Computed values

With r²SCAN, we obtain for C at the Σ5 (310)[001] symmetric tilt grain boundary in fcc Au (one solute atom per 0.54 nm²) (remark: not checked against measurements; may depend strongly on the coverage) a segregation energy of the interstitial solute to the free surface, referenced to an interstitial site in bulk Au, most favourable site on either fracture surface (negative favours segregation) of -1.34 eV.